First-principles data

With r2SCAN, from the optical spectrum, we obtain for YCu (space group Cmcm) a plasma frequency ω_p of the free electrons of 3.75 eV.

With DFT-r2SCAN, we obtain for Zn3(BO3)2 (space group Pnnm) a volumetric mass density of 5.00 g/cc, an energy above the convex hull of competing phases of 63 meV per atom and an atomization energy per atom of 5.12 eV atom⁻¹.